We ran GGA-PBEsol on a neutral Ge vacancy (V_Ge) (next to 4 Ge, 1 Nb, 1 Si and 4 W) in NbWGe2Si2 in P4mm (calculated in a cell of 24 atoms) and found that its density of states within about 0.4 eV of the Fermi energy is 0.411 states/eV per atom.
We ran r2SCAN+D3(BJ) on a neutral Ta-on-Hf antisite in HfTaSe3Te in P3m1 (24-atom cell) and found that its density of states within about 0.4 eV of the Fermi energy is 0.432 states/eV per atom.
We ran HSE06 hybrid DFT on a Pb dopant on a Bi site (Pb_Bi) in Y3Sc3RuBi2 in P31m (substituted fraction x = 1/6) (remark: doubtful: the average over energy may be far from the value at the Fermi level itself, and can even change the other way) and found that its density of states within about 0.4 eV of the Fermi energy is 0.631 states/eV per atom.
When Se substituting for Bi (site 3 of 3) in Y4SbBi3 in P2/c (1 in 12) is calculated with HSE06 hybrid DFT (remark: doubtful), the density of states within about 0.4 eV of the Fermi energy is 0.145 states/eV per atom.